Simulation summary

When a vacancy of O next to a vacancy of O in beta-Ga2O3 in C2/m (on the O site with 3 Ga neighbours at a mean 1.91 Å and the O site with 4 Ga neighbours at a mean 2.01 Å, net spin 1 μB at charge +3 and 0 μB at charge +2, in a metastable form at charge +2) is calculated with HSE06 (remark: one charge is never the lowest (negative U); the pair isn't bound at some charges; such values missed their lab check), the ΔE_rel at q = +3, initial geometry q = +2 is 1.33 eV, the SHR in charge state +3, from the geometry of charge state +2 is 43, the effective mode energy in charge state +3, one-dimensional +3/+2 configuration coordinate is 26 meV, the ΔE_rel at q = +2, initial geometry q = +3 is 1.40 eV, the SHR in charge state +2, from the geometry of charge state +3 is 56 and the effective mode energy in charge state +2, one-dimensional +3/+2 configuration coordinate is 21 meV. We ran HISS on interstitial O in beta-Si3N4 in P63/m (net spin 0 μB at charge 0 and 1 μB at charge -1) (remark: a lower electronic state was found; one charge is never the lowest (negative U); from an extrapolated curve; such values missed their lab check) and found that its ΔE_rel at q = -1, initial geometry q = 0 is 4.42 eV and its SHR in charge state -1, from the geometry of charge state 0 is 79. We ran HSE06 on the complex formed by a substitutional Ge atom and the H interstitial in Si (spin magnetic moments of 1 and 0 μB in charge states 0 and -1, respectively, metastable in charge state 0) (remark: one charge is never the lowest (negative U); such values missed their lab check) and found that its ΔE_rel at q = 0, initial geometry q = -1 is 0.13 eV, its SHR in charge state 0, from the geometry of charge state -1 is 6.9, its effective mode energy in charge state 0, one-dimensional 0/-1 configuration coordinate is 18 meV, its ΔE_rel at q = -1, initial geometry q = 0 is 0.15 eV, its SHR in charge state -1, from the geometry of charge state 0 is 7.6 and its effective mode energy in charge state -1, one-dimensional 0/-1 configuration coordinate is 19 meV. We ran HISS on the Ag interstitial in baddeleyite-type HfO2 (total magnetic moment 1 μB for q = 0 and 0 μB for q = -1) (remark: one charge is never the lowest (negative U); such values missed their lab check) and found that its ΔE_rel at q = 0, initial geometry q = -1 is 1.58 eV and its ΔE_rel at q = -1, initial geometry q = 0 is 1.12 eV. When the Si self-interstitial in alpha-quartz SiO2 (total magnetic moment 1 μB for q = +3 and 0 μB for q = +2) is calculated with DD-r2SCAN (remark: one charge is never the lowest (negative U); an unsure charge correction; such values missed their lab check), the ΔE_rel at q = +3, initial geometry q = +2 is 2.03 eV, the SHR in charge state +3, from the geometry of charge state +2 is 50, the effective mode energy in charge state +3, one-dimensional +3/+2 configuration coordinate is 36 meV, the ΔE_rel at q = +2, initial geometry q = +3 is 1.87 eV, the SHR in charge state +2, from the geometry of charge state +3 is 57 and the effective mode energy in charge state +2, one-dimensional +3/+2 configuration coordinate is 28 meV. We ran r2SCAN on Sn on Ga's site next to a vacancy of O in InGaZnO4 in P2/m (with its cations ordered, on the O site with 2 Ga + 2 Zn neighbours at a mean 1.99 Å, net spin 0 μB at charge +3 and 1 μB at charge +2, in a metastable form at charge +3) (remark: one charge is never the lowest (negative U); the pair isn't bound at some charges; one charge would lose its carrier to a band; such values missed their lab check) and found that its ΔE_rel at q = +3, initial geometry q = +2 is 0.92 eV, its SHR in charge state +3, from the geometry of charge state +2 is 49, its effective mode energy in charge state +3, one-dimensional +3/+2 configuration coordinate is 15 meV, its ΔE_rel at q = +2, initial geometry q = +3 is 1.30 eV, its SHR in charge state +2, from the geometry of charge state +3 is 58 and its effective mode energy in charge state +2, one-dimensional +3/+2 configuration coordinate is 19 meV. When interstitial Ru in alpha-Al2O3 in R-3c (net spin 2 μB at charge 0 and 1 μB at charge -1) is calculated with HSE06 (remark: the spin is unsure; a lower electronic state was found; one charge is never the lowest (negative U); from an extrapolated curve; such values missed their lab check), the ΔE_rel at q = -1, initial geometry q = 0 is 3.37 eV. When the N interstitial in 4H-SiC (spin magnetic moments of 1 and 0 μB in charge states 0 and -1, respectively, metastable in charge state -1) is calculated with DD-r2SCAN (remark: such values missed their lab check), the ΔE_rel at q = 0, initial geometry q = -1 is 1.11 eV, the SHR in charge state 0, from the geometry of charge state -1 is 23, the effective mode energy in charge state 0, one-dimensional 0/-1 configuration coordinate is 45 meV, the ΔE_rel at q = -1, initial geometry q = 0 is 0.74 eV, the SHR in charge state -1, from the geometry of charge state 0 is 13 and the effective mode energy in charge state -1, one-dimensional 0/-1 configuration coordinate is 52 meV. We ran HSE06 on the complex formed by a vacant O site and the H interstitial in O1 Zn1 (spin magnetic moments of 0 and 1 μB in charge states +3 and +2, respectively, metastable in charge state +3) (remark: one charge is never the lowest (negative U); the pair isn't bound at some charges; from an extrapolated curve; such values missed their lab check) and found that its ΔE_rel at q = +2, initial geometry q = +3 is 1.15 eV. We ran r2SCAN on the B interstitial in zinc-blende SiGe (atomically ordered alloy, net magnetization 0 μB/cell (q = +1), 1 μB/cell (q = 0), metastable structure at q = +1) (remark: one charge is never the lowest (negative U); such values missed their lab check) and found that its ΔE_rel at q = +1, initial geometry q = 0 is 0.22 eV, its SHR in charge state +1, from the geometry of charge state 0 is 15, its effective mode energy in charge state +1, one-dimensional +1/0 configuration coordinate is 14 meV, its ΔE_rel at q = 0, initial geometry q = +1 is 0.07 eV, its SHR in charge state 0, from the geometry of charge state +1 is 6.4 and its effective mode energy in charge state 0, one-dimensional +1/0 configuration coordinate is 11 meV. When the H interstitial in monoclinic ZrO2 in P2_1/c, #14 (spin magnetic moments of 1 and 0 μB in charge states 0 and -1, respectively, metastable in charge state -1) is calculated with HISS (remark: one charge is never the lowest (negative U); a lower electronic state was found; such values missed their lab check), the ΔE_rel at q = 0, initial geometry q = -1 is 0.80 eV, the SHR in charge state 0, from the geometry of charge state -1 is 18, the effective mode energy in charge state 0, one-dimensional 0/-1 configuration coordinate is 36 meV, the ΔE_rel at q = -1, initial geometry q = 0 is 0.59 eV, the SHR in charge state -1, from the geometry of charge state 0 is 12 and the effective mode energy in charge state -1, one-dimensional 0/-1 configuration coordinate is 35 meV. When the H interstitial in Al1 N1 (spin magnetic moments of 0 and 1 μB in charge states +1 and 0, respectively, metastable in charge state +1) is calculated with HISS (remark: one charge is never the lowest (negative U); from an extrapolated curve; such values missed their lab check), the ΔE_rel at q = 0, initial geometry q = +1 is 2.59 eV. When Ge on N's site in wurtzite GaN in P63mc (net spin 1 μB at charge +4 and 2 μB at charge +3, in a metastable form at charge +4) is calculated with DD-r2SCAN (remark: it has rearranged away from the named sites; one charge is never the lowest (negative U); the same atoms are lower as another defect; the spin is unsure; such values missed their lab check), the ΔE_rel at q = +4, initial geometry q = +3 is 0.82 eV and the ΔE_rel at q = +3, initial geometry q = +4 is 1.97 eV.